Simulation summary

amorphous indium gallium zinc oxide with an atomic ratio of In:Ga:Zn = 3:2:1, In atom (with a share of the trapped electrons; neighbours O at 2.10, 2.28 and 2.33 Å; H at 1.86 Å; nearest metal Ga at 2.60 Å; 1.84 Å from the defect) at an O vacancy with one H 2.3 Å away (charge -1; as H on metal; the missing O was bonded to 2 In and 2 Ga; the metals nearest to the vacant site are In at 1.8 Å, Ga at 2.2 Å, In at 2.4 Å, Ga at 2.4 Å and In at 2.8 Å) by DFT (r2SCAN) (remark: not checked against measurements; a learned potential made the glass; metals trap two of the electrons, and in HSE06 such forms are almost never as stable as charge +1; without the cell's charged background, about 0.2 eV higher per unit of positive charge; with the core hole its sign may differ) => initial-state In 1s binding-energy shift (relative to its element's mean in the defect-free film) 0.29 eV, initial-state In 1s binding-energy shift (relative to the same atom without the defect) 0.42 eV
BCl3 on Ge(110) terminated by one H atom per surface Ge atom, coverage 0.74 × 10¹⁴ cm⁻², molecular state by r2SCAN+rVV10 => deformation energy of the surface 0.01 eV, deformation energy of the adsorbate 0.00 eV, interaction energy of the deformed adsorbate and surface -0.29 eV, nonlocal dispersion term of the adsorption energy -0.20 eV, zero-point energy change on adsorption 0.01 eV, highest harmonic wavenumber of the adsorbate 942 cm-1
transition state of the gas-phase ligand exchange SiH2(OCH3)2 + SiH4 → SiH3OCH3 + SiH3OCH3, reaction path with spin multiplicity 1 by ωB97X-D3(BJ) => magnitude of the imaginary frequency 211 cm-1, Si-Si distance (additional bond between the two reactants) 2.83 Å, Si-Si Mayer bond order (additional bond between the two reactants) 0.17, total Hirshfeld charge on the first reactant's atoms 0.09 e
titanium monosilicide (Pnma), vacancy-mediated hafnium diffusion, substituting for Ti, with an Ti vacancy partner, cell setting b < c < a by PBEsol on r2SCAN geometries (remark: not checked against measurements) => solute-vacancy binding energy (positive if they attract) 0.04 eV
SiO2 on polar GaN surfaces, O atom (bonded to 4 Ga at 1.97 to 2.19 Å; 0.2 Å from the defect's centre; 1.4 Å into the GaN from the interface at the Ga face (0001) of GaN) at an N vacancy (charge 0; spin moment 1 μB; 1.3 Å into the GaN from the interface at the Ga face (0001) of GaN) in a stack by hybrid DFT (HSE06) (remark: one small model of the interface; atoms move off their sites) => intrinsic-atomic-orbital (IAO) charge of O (ground state) -0.71 e
C_O with added H near the a-SiO2/a-InGaZnO4 interface, distance from interface 2 into the amorphous InGaZnO4: 2.5 Å by DFT (r2SCAN) (remark: one site in one model; includes a wider rearrangement of the stack; an unsure charge correction; not checked against measurements) => binding energy (positive if bound) relative to a free H atom (charge +4 before and after) 1.66 eV, binding energy (positive if bound) relative to a free H atom (charge +2 before and after) 2.49 eV
Si(100)-(2×1), with one NH2 and one H on each dimer, and every NH2 on the same side of the row, etch step (*Si)2(*SiH)Si(NH2) + H2O(g) + H2O(g) → (*Si)2Si(NH2)(OH) + *SiH2 + H2O(g) (H2O breaking the Si-Si dimer bond, with a second H2O as the proton's relay), 1.18 nm² cell by r2SCAN+rVV10 => length of the new Si-O bond in the product 1.66 Å, length of the new Si-H bond in the product 1.48 Å
indium gallium oxide (amorphous, 2 In per 1 Ga), O atom (bonded to 3 In and 1 Ga; 2.83 Å from the defect) at an O vacancy holding one H (charge +1; as H on metal; the missing O was bonded to 2 In and 1 Ga; nearest metals Ga at 1.9 Å, In at 2.1 Å, In at 2.4 Å, Ga at 3.0 Å and In at 3.1 Å) by DFT (r2SCAN) (remark: not checked against measurements; a learned potential made the glass; without the cell's charged background, about 0.2 eV higher per unit of positive charge; with the core hole its sign may differ) => initial-state O 1s binding-energy shift (relative to its element's mean in the defect-free film) 0.34 eV, initial-state O 1s binding-energy shift (relative to the same atom without the defect) 0.17 eV
clean Mo(110), band of the symmetric Mo-C stretch of C bonded to three Mo, O and Ru (mixed with the skeletal bend at C bonded to three Mo, O and Ru; symmetric Ru-C stretch of C bonded to three Mo, O and Ru; the higher in wavenumber of 2 such; one mode per cell) at the reacting site after the step Ru(dmbd)(CO)3 → Ru(dmbd)(CO)2* + CO* (dmbd = 2,3-dimethylbutadiene), cell area 1.1 nm² by r2SCAN+rVV10 (remark: the product may have lower forms) => mean length of the stretching bonds 2.206 Å, Cartesian force constant between the bond's two atoms (along the bond) 6.2 eV/Å², share of the named motion in the band 36 %
wurtzite aluminum nitride (P6_3mc), complex formed by boron on the aluminum site and oxygen on the nitrogen site (BAl–ON), charge 0, spin 1/2, about Cs symmetry, nucleus: Al with 4 N at 1.89 to 1.92 Å, 3.11 Å from the atom with the most spin, mean of 2 alike by hybrid DFT (HSE06) (remark: the isotropic part lacks core polarization) => isotropic ²⁷Al hyperfine coupling a 22.5 MHz, axial ²⁷Al hyperfine coupling b (A∥ = a + 2b) 1.52 MHz
unpassivated a-HfO2, recoil ejection of Hf from the surface, PKA: Hf with 5 Hf–O bonds to the surface, depth from topmost atom: 1.85 Å, direction: outward normal, cell: 1.19 nm², temperature: 0 K by RPBE on r2SCAN geometries (remark: not checked against measurements; a learned potential made the glass) => frozen-atom removal energy (to take neutral Hf far away with every atom frozen) 21.24 eV
H2O2-mediated oxidation of the SiGe model compound SiH(GeH3)(OH)–H at the Si–H bond in water, 1 M etchant, +3 explicit H2O, multi-step oxidation by ωB97M-V/SMD//B3LYP-D4 (remark: this method missed its lab check) => electronic energy of the reactant complex relative to the separated reactants -35.4 kJ/mol, electronic energy of the first transition state relative to the separated reactants (Si-O forms and 2 H transfers) 23.8 kJ/mol, electronic energy of the intermediate relative to the separated reactants (adduct) 22.0 kJ/mol, electronic energy of the second transition state relative to the separated reactants (H-O forms, Si-H breaks, O-O breaks and H transfer) 66.5 kJ/mol, electronic energy of the product complex relative to the separated reactants -490.2 kJ/mol
C-type Y$_2$O$_3$, substitutional manganese impurity at the yttrium site, charge +1, spin 3/2, on the Y site with 6 O at a mean 2.28 Å, about S6 symmetry, nucleus: O with 1 Mn at 2.00 Å and 3 Y at 2.34 to 2.36 Å, 2.0 Å from the atom with the most spin, mean of 6 alike by r2SCAN on HSE06 geometries => quadrupole coupling eQVzz/h of ¹⁷O -4.69 MHz, net spin on the atom (in its Voronoi cell) -0.006 electrons
amorphous indium gallium zinc oxide with an atomic ratio of In:Ga:Zn = 1:3:2, In atom (bonded to 5 O at 2.05 to 2.15 Å), pristine, quenched model 8 by HSE06 on r2SCAN geometries (remark: such values missed their lab check, which had only other elements; a learned potential made the glass) => quadrupole coupling C_Q of ¹¹⁵In 301 MHz
GaAlAs2 (P-4m2) doped with silicon to 3.4×10²⁰ cm⁻³ (1.56% of the arsenic sites), periodically doped ordered alloy, neutral impurities, r2SCAN cell parameters from before doping, excluding SOC by LAK on r2SCAN geometries (remark: the same calculation in HSE06 missed its lab check) => rise of the absorption edge (undoped host with as many holes in rigid bands) 0.153 eV, optical effective mass (undoped host with as many holes in rigid bands) 0.483 m_e, unscreened plasma energy (undoped host with as many holes in rigid bands) 0.988 eV
amorphous indium gallium zinc oxide with an atomic ratio of In:Ga:Zn = 2:1:3, O atom (bonded to 2 In and 1 Ga at 1.84 to 2.17 Å), pristine, quenched model 3 by HSE06 on r2SCAN geometries (remark: such values missed their lab check; a learned potential made the glass) => quadrupole coupling C_Q of ¹⁷O 5.41 MHz
gallium zinc oxide (amorphous, 1 Ga per 5 Zn), O atom (neighbours Ga at 1.85 Å (which has 4 O), Zn at 1.97 Å (4 O), Zn at 2.01 Å (4 O), Zn at 2.03 Å (3 O); 3.35 Å from the defect) at an O vacancy (charge 0; the missing O was bonded to 4 Zn; nearest metals Zn at 1.5 Å, Zn at 1.7 Å, Zn at 2.4 Å, Zn at 2.9 Å and Zn at 3.0 Å) by LAK ΔSCF on r2SCAN geometries (remark: not checked against measurements; a learned potential made the glass; includes a lasting rearrangement of the glass) => core-level O 1s binding-energy shift (relative to its element's mean in the defect-free film) 0.21 eV
W(110) with 0.9×10¹⁴ F/cm² on its terrace, etch step *WO + *F → WOF(g) (the W is an adatom, and takes F from the terrace), 1.13 nm² surface cell by RPBE//r2SCAN+rVV10 (remark: not checked against measurements; a higher saddle may lie on the way; the saddle may be that of another motion) => activation barrier 0.14 eV, reverse barrier (from the adsorbed products) 1.16 eV
transition state for diffusion of N into the Si-terminated hexagonal MoSi2(10-11) surface, weakest-bound atom of a 9.8 atoms/nm² N adlayer (7 per supercell), between its preferred adsorption site and its preferred subsurface site in the top 2.15 Å, others still adsorbed by rev-vdW-DF2 (remark: the layer reconstructs the surface, and other reconstructions may be lower; a whole plane shifted sideways, so it may depend on the slab's size; the highest saddle may be that of a move along the surface) => height of N above the clean surface's top atoms 0.79 Å, distance from N to the nearest Si 1.71 Å, distance from N to the nearest other N of the layer 2.76 Å, Bader charge of N -2.23 e
intermediate formed when HfH(CH3O)3 undergoes gas-phase ligand exchange with BH3 to yield HfH2(CH3O)2 and BH2OCH3, singlet state, old and new bonds both present by ωB97X-D3(BJ) => entropy at 298 K and 1 bar relative to the separated reactants -154.2 J/(mol K), Hf-B distance (additional bond between the two reactants) 2.68 Å, Hf-B Mayer bond order (additional bond between the two reactants) 0.14, total Hirshfeld charge on the first reactant's atoms 0.24 e
polar orthorhombic (Pca21) ZrO2 with La on 6.25% of the cation sites and F on 3.12% of the anion sites, stress-free, one quasi-random Zr30La2O62F2 cell, uniform polarization reversal through the tetragonal structure by r2SCAN+rVV10 => mean travel of the anions relative to the cations 0.544 Å, effective charge of an anion over its travel -1.90 e
gallium zinc oxide (amorphous, 5 Ga per 1 Zn), O atom (neighbours Ga at 1.81 Å (which has 4 O), Ga at 1.88 Å (4 O), Ga at 1.88 Å (5 O)), quenched structure 5, no defects, broadening of 1 eV, energy axis shifted so the ZnO peak matches experiment by r2SCAN with half a core hole (remark: not checked against measurements; a learned potential made the glass) => peak cross-section of the O K-edge absorption (1st of 2 peaks) 1.13 Mb, peak cross-section of the O K-edge absorption (2nd of 2 peaks) 1.17 Mb
zinc-blende ZnS (F-43m), nitrogen on the sulfur site (NS), M_tot = 1 μ_B at q = +2, M_tot = 0 μ_B at q = +1 by hybrid DFT (HSE06) (remark: it has rearranged away from the named sites; from an extrapolated curve; such values missed their lab check) => relaxation energy (charge +2, from the geometry of charge +1) 0.71 eV, Huang Rhys factor (charge +2, from the geometry of charge +1) 47
ZrF4 in the amorphous phase, ligand transfer F* + Hhfac → hfac* + HF, which hands hfac to a top Zr atom (originally bonded to 6 F), 1.39 nm² surface cell by r2SCAN+rVV10 (remark: one site of one small amorphous model) => zero-point correction to the adsorption energy before reaction 0.02 eV
niobium nitride (P-6m2), osmium in an interstitial position (Os_i) by DFT (r2SCAN) (remark: not checked against measurements) => solution energy (against bulk Os) 11.92 eV
Zr substituting for Al at the Σ5 (210)[001] symmetric tilt grain boundary in CsCl-type NiAl, GB area per Zr atom 0.37 nm², pulled perpendicular to the GB at 0 K with Poisson contraction suppressed, GBs spaced 14 Å apart in a 88-site bicrystal of minimum transverse size 5.7 Å by RPBE (remark: not checked against measurements; too small to tell from the scatter between runs) => change in the ideal tensile strength from the clean boundary's -0.6 %
HfSiO4 (I41/amd), Mn on Hf's site, charge -1, spin 2, about C2v symmetry, nucleus: Si with 4 O at 1.61 to 1.63 Å, 2.85 Å from the atom with the most spin by PBEsol on HSE06 geometries (remark: the isotropic part lacks core polarization) => isotropic ²⁹Si hyperfine coupling a 0.46 MHz, axial ²⁹Si hyperfine coupling b (A∥ = a + 2b) -0.58 MHz
CHCCHCHO* → CHCHCCH* + O* on Pt(111) by harmonic transition-state theory on RPBE//rev-vdW-DF2 => log10 of the forward rate constant in s⁻¹ (200 °C) -4.7, log10 of the forward rate constant in s⁻¹ (300 °C) -1.6, log10 of the forward rate constant in s⁻¹ (400 °C) 0.5, log10 of the backward rate constant in s⁻¹ (300 °C, per site at unit coverages) 4.4
Pca2₁ Hf0.25Zr0.75O2 with 6.25% Y on cation sites, compensated by vacancies on 1.56% of O sites, cell relaxed to zero stress, single Zr23Hf7Y2O63 SQS, all units switched together through Pbcm, oxygen penetrating the cation planes by DFT (r2SCAN) (remark: not checked against measurements) => switching barrier 150.2 meV per formula unit, energy of the reversed state relative to the start, with the dopants left in place 3.1 meV per formula unit, spontaneous polarization (half the charge switched along c) 67.5 μC/cm²
gaseous PtCl2(cod)⁻, doublet, anion of: dichloro(1,5-cyclooctadiene)platinum by ωB97X-D3(BJ) => Hirshfeld charge on the Pt atom 0.37 e, Hirshfeld charge on each Cl atom -0.48 e, Hirshfeld charge on the 1,5-cyclooctadiene ligand -0.40 e, Hirshfeld spin population on the Pt atom 0.49, Hirshfeld spin population on each Cl atom 0.07, Hirshfeld spin population on the 1,5-cyclooctadiene ligand 0.38
beta-gallium oxide, complex formed by germanium on the gallium site and interstitial oxygen (Ge_Ga–O_i), charge 0, spin 1/2, on the Ga site with 4 O at a mean 1.84 Å, about C1 symmetry, nucleus: Ga with 5 O at 1.86 to 1.99 Å, 1.99 Å from the atom with the most spin by DD-PBE0 on HSE06 geometries (remark: this charge is never the stable one; the isotropic part lacks core polarization) => isotropic ⁶⁹Ga hyperfine coupling a -52.3 MHz, axial ⁶⁹Ga hyperfine coupling b (A∥ = a + 2b) 2.09 MHz
metathesis reaction SiHCl2CH2CH3 + Zn(C2H5)2 → SiHCl(CH2CH3)2 + Zn(C2H5)Cl in the gas phase by transition-state theory with Eckart tunneling on r2SCAN-D4//ωB97X-D3(BJ) (remark: not checked against measurements) => log10 of the rate constant in cm³ molecule⁻¹ s⁻¹ (100 °C, high-pressure limit) -27.6, log10 of the rate constant in cm³ molecule⁻¹ s⁻¹ (200 °C, high-pressure limit) -25.2, log10 of the rate constant in cm³ molecule⁻¹ s⁻¹ (300 °C, high-pressure limit) -23.5, log10 of the rate constant in cm³ molecule⁻¹ s⁻¹ (400 °C, high-pressure limit) -22.4